* InAl<sub>2</sub>B<sub>3</sub>N<sub>6</sub> [Cm]: r²SCAN (remark: doubtful: it includes the strain energy of another functional's geometry) energy relative to the composition-weighted average of InAl<sub>5</sub>N<sub>6</sub> and InB<sub>5</sub>N<sub>6</sub> in their Cm forms 250.4 meV/atom